formula; symmetry; system; theory; result
rhombohedral AsBeCs2PRb2; R3m; ε_biax = +1.5% in the (0001) plane; r2SCAN; atomic volume 40.9 Å^3/atom
hexagonal intermetallic Pt5In; P-62m; ε_biax = +1.6% in the (0001) plane; r²SCAN+SOC; "electronic DOS in a window of about ±0.2 eV centered on the Fermi energy 0.894 states/eV per atom; E_strain 6.462 meV atom⁻¹; average of the two in-plane principal stresses (tension taken as positive) 3.915 GPa"